Computed values

| Crystal | Symmetry | System | Functional | Remark | Result | lab value |
|---|---|---|---|---|---|---|
| AlInGa₄P₄Sb₂ | No. 5 | - | PET-OMat-S (machine-learned potential) | - | isotropic shear modulus μ (Hill approximation) 33.82 GPa; isotropic Young's modulus in the Voigt–Reuss–Hill (VRH) scheme 85.38 GPa; maximum zone-centre vibrational frequency of the computational cell 391.2 cm-1; E_mix (ref. InGa₂P₂Sb and AlGa₂P₂Sb, both Imm2) 0.026 meV/atom; Poisson's ratio (Hill) 0.262; H_V (empirical estimate) 5.107 GPa | - |
| MoRuAg | I4mm | - | HSE06 | - | θ_D^el 363.6 K | - |
| LaPt₄Ag | No. 187 | - | optB88-vdW | - | average DOS within approximately ±0.2 eV of the Fermi level 0.663 states/eV per atom | - |
| Cs2K2AgAuSb2 | P-1 | - | r²SCAN+D3(BJ)-ATM | doubtful: it includes the strain energy of another functional's geometry | ΔE_f -0.56 eV per atom | - |
| VPd₂ | No. 63 | - | HSE06 | - | calculated energy gap 0.00 eV | - |
| Zr₂Au₃ | No. 129 | - | HSE12s | - | average DOS within approximately ±0.2 eV of the Fermi level 0.340 states/eV per atom | - |
| delafossite CuInO2 | R-3m | +0.5% uniaxial strain along [0001] | r2SCAN | - | cell parameter a 3.306 Å; unit-cell edge length c 17.47 Å; crystallographic density D_x 6.338 g/cc; mean nearest-neighbour distance 1.928 Å; minimum first-shell distance around In 2.188 Å; longest In–neighbour distance in the first coordination sphere 2.188 Å | unstrained CuInO2 (delafossite, R-3m): a = 3.292, c = 17.388 Å |
| Hf₂ZrTiO₈ | No. 44 | - | r2SCAN | - | average volume per atom 12.1 Å³ per atom | - |